Computed values

At the ωB97M-V//ωB97X-D3(BJ) level, the reactant complex of the gas-phase abstraction Rh(Me-amd)(CO)2 + OH → Rh(CH3NC(CH2)NCH3)(CO)2 + H2O (doublet; Me-amd: N,N'-dimethylacetamidinate) (remark: not checked against measurements) shows an enthalpy at 298 K relative to the separated reactants of -112.4 kJ/mol.

At the CCSD(T)//ωB97X-D3(BJ) level, the gas-phase ligand exchange SiCl4 + Al(CH3)3 → SiCl3CH3 + Al(CH3)2Cl (remark: not checked against measurements) shows a reaction enthalpy at 298 K of -105.3 kJ/mol.

According to RPBE, Pt2 cluster adsorbed on clean ZrN(100) (unreacted with the surface) (remark: the same calculation in r2SCAN+rVV10 missed its lab check; the program warned about an electronic state) has an energy of the heaped or upright form less the flat-lying form of 0.70 eV.

At the DFT (PBEsol) level, Ti(Co) in B20 cobalt monosilicide (space group P2_13, No. 198) (remark: not checked against measurements) shows a lowest principal value of the elastic dipole (positive if it expands the crystal) of 12.1 eV, a middle principal value of the elastic dipole (positive if it expands the crystal) of 12.1 eV and a highest principal value of the elastic dipole (positive if it expands the crystal) of 18.1 eV.

At the B3LYP-D4/C-PCM level, the second transition state in the aqueous cleavage of the Si-Cl bond of Si(SiH3)3-Cl (a cluster model of silicon after a halogen's etch) by water (helped by HF) (3 further explicit waters, etchant at 1 mol/L, associative path; at this point: Si-Cl breaks and H transfer) shows a Si-Cl distance (bond to the leaving group) of 2.789 Å and a magnitude of the imaginary frequency of 486 cm-1.

According to rev-vdW-DF2, the MoH2* + H* -> MoH* + H2* step on the Si-terminated Mo3Si(110) slab (remark: this method puts whole depositions too far uphill) has a reaction energy (each species adsorbed separately) of -0.04 eV.

According to HSE06 ΔSCF on r2SCAN geometries, an In atom (neighbours O at 2.17, 2.17, 2.19, 2.24, 2.28 and 2.31 Å; nearest metal Ga at 3.14 Å; 3.12 Å from the defect) at interstitial H (charge +1; as a hydroxyl; nearest metals Ga at 2.3 Å, In at 2.5 Å, In at 2.8 Å, In at 3.1 Å and Zn at 3.2 Å) in a-InGaZnO4 obtained at a quenching rate of 3 K ps⁻¹ (remark: not checked against measurements; a learned potential made the glass; without the cell's charged background, about 0.2 eV higher per unit of positive charge) has a core-level In 3d binding-energy shift (relative to its element's mean in the defect-free film) of 0.27 eV.

According to ωB97M-V//ωB97X-D3(BJ), the gas-phase dissociative ionization e⁻ + SnF3I → SnF2I⁺ + F + 2 e⁻ (remark: not checked against measurements) has a thermochemical threshold energy at 0 K of 13.48 eV.

According to harmonic transition-state theory on RPBE//rev-vdW-DF2, the elementary step HCOOH* → CHOH* + O* on CO-covered Ru(0001) with 5.9 preadsorbed CO per nm² (1.02 nm² cell) (remark: any barrier to entering the layer is left out) has a log10 of the reaction probability per collision from the gas (300 °C, if the layer doesn't block it) of -15.8.

At the r2SCAN on r2SCAN+rVV10 geometries level, the adsorbed product of the step O-SiH2(NEt2)* + H → O-SiH(NEt2)* + H2 (earlier: SiH2(NEt2)2 binds at O-H and loses NEt2 as HNEt2) on α-cristobalite SiO2(101) slab with single (Q3) silanols at a coverage of 4.9 nm⁻² (coverage 0.61 per nm²) (remark: the product may have lower forms) shows a shift of the vacuum level by the adsorbate (relative to the adsorbate-free surface) of -0.49 eV.

According to RPBE//rev-vdW-DF2, the reaction NHN* → N2* + H* on Cu(111) (remark: the saddle is mainly another motion than the bond's breaking) has an activation barrier from the adsorbed reactant of 0.35 eV.

At the ωB97M-V//ωB97X-D3(BJ) level, the gas-phase dissociative electron attachment e⁻ + InCl2I → InClI⁻ + Cl (remark: not checked against measurements) shows a thermochemical threshold energy at 0 K of 0.36 eV.